Crystal	Method	Remark	Result
tetragonal molybdenum dioxide (101) covered by tetragonal pentamolybdenum trisilicide (101), fit 2	r2SCAN+rVV10	-	work of separation 3.16 J/m²; shortest distance across 1.77 Å
orthorhombic InGaN2(110) [wurtzite (10-10)] covered by tetragonal Ti5Se4(110)	r2SCAN+rVV10	this method failed a lab check: work of separation	work of separation 1.36 J/m²
tetragonal Ca4As2O(101) covered by fcc copper(100), fit 3	r2SCAN+rVV10	this method failed a lab check: work of separation	work of separation 1.51 J/m²
monoclinic aluminum niobate (20-1) covered by cubic aluminum phosphide (110), fit 2	r2SCAN+rVV10	-	work of separation 0.587 J/m²; shortest distance across 1.84 Å; interface dipole 1.09 eV
hexagonal molybdenum disulfide (0001) covered by tetragonal cobalt distannide (100)	r2SCAN+rVV10	this method failed a lab check: work of separation	work of separation 0.414 J/m²
hexagonal tungsten carbide (10-11) covered by cubic LiZn(111)	r2SCAN+rVV10	-	work of separation 2.65 J/m²; shortest distance across 2.05 Å; contact potential -1.30 eV
cubic barium stannate (110) covered by orthorhombic scandium aluminate (100)	r2SCAN+rVV10	-	work of separation 2.15 J/m²; shortest distance across 1.79 Å; interface dipole 0.648 eV
In(101) on HfO2(001) (tetragonal zirconia structure)	r2SCAN+rVV10	this method failed a lab check: a work of adhesion's change between two substrates	work of separation 0.430 J/m²; work of adhesion (at most twice the metal's surface energy) 0.425 J/m²; contact angle 100 degrees
titanium disilicide (010) (Fddd) covered by hexagonal tantalum diboride (10-11)	r2SCAN+rVV10	-	work of separation 2.71 J/m²; shortest distance across 2.06 Å; contact potential 0.155 eV
Cccm SrGa2Te4(010) on R-3m Ba2NF(0001)	r2SCAN+rVV10	-	work of separation 0.677 J/m²; shortest distance across 2.34 Å; interface dipole 0.214 eV
hexagonal SrAgP(0001) covered by hexagonal tungsten diselenide (0001)	r2SCAN+rVV10	-	work of separation 0.613 J/m²; shortest distance across 3.08 Å; interface dipole 2.18 eV
rhombohedral gallium fluoride (0001) covered by trigonal CaMg2Sb2(0001)	r2SCAN+rVV10	-	work of separation 1.85 J/m²; shortest distance across 1.92 Å; interface dipole -1.91 eV
tetragonal BaZrN2(001) covered by cubic barium magnesium tungstate (100)	r2SCAN+rVV10	-	work of separation 3.02 J/m²; shortest distance across 2.00 Å; interface dipole 2.86 eV
defect chalcopyrite zinc indium telluride (100) covered by cubic LaCd(100)	r2SCAN+rVV10	this method failed a lab check: work of separation	work of separation 2.09 J/m²
fcc copper(111) covered by C15 ZrW2(111), fit 2	r2SCAN+rVV10	-	work of separation 4.27 J/m²; shortest distance across 2.51 Å; contact potential 0.292 eV
scheelite calcium tungstate (001) covered by cubic zirconia(110)	r2SCAN+rVV10	-	work of separation 0.744 J/m²; shortest distance across 2.27 Å; interface dipole -0.0773 eV
rhombohedral gallium oxide (01-12) covered by cubic LuMg(100)	r2SCAN+rVV10	this method failed a lab check: work of separation	work of separation 3.90 J/m²
fcc nickel(111) covered by fcc platinum(111)	r2SCAN+rVV10	-	work of separation 4.41 J/m²; shortest distance across 2.39 Å; contact potential 0.812 eV
cubic germanium telluride (100) covered by hexagonal niobium nitride (10-10)	r2SCAN+rVV10	this method failed a lab check: work of separation	work of separation 1.03 J/m²
β-Ba2TiO4(10-1) covered by fluorite calcium fluoride (110)	r2SCAN+rVV10	-	work of separation 0.994 J/m²; shortest distance across 2.23 Å; interface dipole -0.292 eV
tetragonal copper indium diselenide (101) covered by zircon-type zirconium silicate (100)	r2SCAN+rVV10	-	work of separation 0.335 J/m²; shortest distance across 2.20 Å; interface dipole -0.00766 eV
rhombohedral sodium yttrium sulfide (10-14) covered by tetragonal strontium peroxide (001)	r2SCAN+rVV10	-	work of separation 0.509 J/m²; shortest distance across 2.30 Å; interface dipole -1.09 eV
I4/mmm Ba2HfS4(001) on Fd-3m Ge(111)	r2SCAN+rVV10	-	work of separation 0.744 J/m²; shortest distance across 2.34 Å; interface dipole -2.13 eV
hexagonal Ta4AlC3(0001) covered by rhombohedral antimony(0001)	r2SCAN+rVV10	-	work of separation 1.89 J/m²; shortest distance across 2.73 Å; contact potential -0.830 eV
R-3m RbHoS2(10-14) on Pm-3m BaSnO3(110)	r2SCAN+rVV10	-	work of separation 0.840 J/m²; shortest distance across 2.22 Å; interface dipole -0.108 eV
titanium dioxide (100) (P42/mnm) covered by cubic lanthanum phosphide (100)	r2SCAN+rVV10	-	work of separation 0.583 J/m²; shortest distance across 2.50 Å; interface dipole -1.20 eV
orthorhombic palladium diselenide (001) covered by tetragonal PZT 50/50 (110) [perovskite (100)]	r2SCAN+rVV10	-	work of separation 0.625 J/m²; shortest distance across 2.84 Å; interface dipole 0.154 eV
wurtz-stannite Cu2HgSiS4(010) covered by hexagonal Ti2AlC(0001)	r2SCAN+rVV10	this method failed a lab check: work of separation	work of separation 3.03 J/m²
tetragonal tellurium dioxide (100) covered by hexagonal chromium aluminum carbide (0001)	r2SCAN+rVV10	this method failed a lab check: work of separation	work of separation 3.21 J/m²
orthorhombic lanthanum yttrium oxide (110) covered by cubic LaPd3(111), fit 2	r2SCAN+rVV10	this method failed a lab check: work of separation	work of separation 1.76 J/m²
P63/mmc NbSe2(0001) on P63/mmc Pt2Si3(0001), fit 2	r2SCAN+rVV10	-	work of separation 1.13 J/m²; shortest distance across 2.64 Å; contact potential 1.06 eV
Au(001) on TaN-ended Ta2N(11−21) (ε-Fe2N structure)	r2SCAN+rVV10	-	work of separation 3.52 J/m²; work of adhesion (at most twice the metal's surface energy) 2.79 J/m²; contact angle 0 degrees; spacing 2.06 Å